Within RPA@r²SCAN, ordered Hf₀.₅Zr₀.₅PtPd₂ [P4/mmm] is found to have an energy of mixing from HfPtPd2 and ZrPtPd2 in the P4/mmm structure of 3.903 meV/atom.